First-principles data

## TaNb7C4 (space group P-1), far pair
r2SCAN+SOC results
remark: doubtful: it includes the strain energy of another functional's geometry
pair interaction energy E_int (negative values indicate attraction): 0.000 eV

## Ta4Nb2Si2C7P (space group P3m1), far pair
PET-MAD-S 1.6 (machine-learned potential) results
remark: doubtful: the cells may differ in a second way, such as a distortion that only some of them made, so their differences needn't come from the stated change
pair interaction energy E_int (negative values indicate attraction): -1.184 eV

## Mn3Al8CdSi (space group Cm), middle pair
HSE results
remark: doubtful: it includes the strain energy of another functional's geometry
pair interaction energy E_int (negative values indicate attraction): -5.169 eV

## YSc6InSiN7 (space group P-1), middle pair
r2SCAN+D3(BJ)-ATM results
remark: doubtful: it includes the strain energy of another functional's geometry
pair interaction energy E_int (negative values indicate attraction): -0.660 eV

## ordered In3Se3.5S0.5 (space group C2/m, #12), closely spaced dopants
r2SCAN+rVV10 results
remark: doubtful: it includes the strain energy of another functional's geometry
pair interaction energy E_int (negative values indicate attraction): -0.006 eV

## Ta4BiS7 (space group Cm, #8), middle one of the dopant pairs
r2SCAN+D3(BJ) results
remark: doubtful: the reference from which the result counts may be unsound
pair interaction energy E_int (negative values indicate attraction): 0.097 eV

## VAu7Cu8 (space group C2/m, #12), dopants on mutually distant sites
HSE results
remark: doubtful: it includes the strain energy of another functional's geometry
pair interaction energy E_int (negative values indicate attraction): -0.003 eV

## In7PbO12 (space group P1, #1), middle one of the dopant pairs
OFR2 results
remark: doubtful: it includes the strain energy of another functional's geometry
pair interaction energy E_int (negative values indicate attraction): -0.223 eV

## Nb2Sb12Te21 (space group P1), close pair
PET-OMat-S (machine-learned potential) results
remark: doubtful: it includes the strain energy of another functional's geometry
pair interaction energy E_int (negative values indicate attraction): 0.105 eV

## W3AgRh8 (space group P-1, #2), middle one of the dopant pairs
r2SCAN+SOC results
remark: doubtful: it includes the strain energy of another functional's geometry
pair interaction energy E_int (negative values indicate attraction): -0.104 eV

## Ca9Mg9Pd16Au2Si18 (space group P1, #1), middle one of the dopant pairs
HSE results
remark: doubtful: it includes the strain energy of another functional's geometry
pair interaction energy E_int (negative values indicate attraction): 0.055 eV

## In6SnP4As2Sb (space group C2, #5), dopants on mutually distant sites
GGA-PBEsol results
remark: doubtful: the reference from which the result counts may be unsound
pair interaction energy E_int (negative values indicate attraction): 0.047 eV

## In2B25P27 (space group Imm2), close pair
GGA-PBEsol results
pair interaction energy E_int (negative values indicate attraction): -0.311 eV

## In5GaAl3As9 (space group P1, #1), dopants on mutually distant sites
r2SCAN0 results
remark: doubtful: it includes the strain energy of another functional's geometry
pair interaction energy E_int (negative values indicate attraction): -0.024 eV

## Cr7Co (space group Im-3m), far pair
MACE-MPA-0 (machine-learned potential) results
pair interaction energy E_int (negative values indicate attraction): -0.133 eV

## Cu10In5B5As2S18 (space group P1, #1), dopants on mutually distant sites
MACE-MPA-0 (machine-learned potential) results
pair interaction energy E_int (negative values indicate attraction): -0.008 eV

## Ga5SnP2As2Sb2 (space group P1, #1), closely spaced dopants
r²SCAN results
remark: doubtful
pair interaction energy E_int (negative values indicate attraction): -0.203 eV

## Ir6Cu6Al11Ga (space group Cm, #8), dopants on mutually distant sites
SOGGA results
remark: doubtful: it includes the strain energy of another functional's geometry
pair interaction energy E_int (negative values indicate attraction): 0.008 eV

## Ir4ZnSn7 (space group Immm, #71), closely spaced dopants
HSE results
remark: doubtful: it includes the strain energy of another functional's geometry
pair interaction energy E_int (negative values indicate attraction): 0.132 eV

## In8BiAs9 (space group R3m, #160), dopants on mutually distant sites
DFT-LDA results
remark: doubtful: it includes the strain energy of another functional's geometry
pair interaction energy E_int (negative values indicate attraction): -0.058 eV

## Mg4Ag4Zn7Ga (space group C2, #5), dopants on mutually distant sites
PET-MAD-S 1.6 (machine-learned potential) results
remark: doubtful: the cell, or its vacuum, may be too small for this result
pair interaction energy E_int (negative values indicate attraction): 0.004 eV

## Sr4Pt2Cu6PbAs7 (space group C2, #5), closely spaced dopants
r²SCAN results
remark: doubtful: the cells may differ in a second way, such as a distortion that only some of them made, so their differences needn't come from the stated change
pair interaction energy E_int (negative values indicate attraction): -0.107 eV

## Ga4B4P5TeSb2 (space group P1), close pair
r²SCAN results
remark: doubtful: the reference from which the result counts may be unsound
pair interaction energy E_int (negative values indicate attraction): 0.185 eV

## CdGa6N2P5 (space group C2, #5), dopants on mutually distant sites
HSE results
remark: doubtful: it includes the strain energy of another functional's geometry
pair interaction energy E_int (negative values indicate attraction): -0.331 eV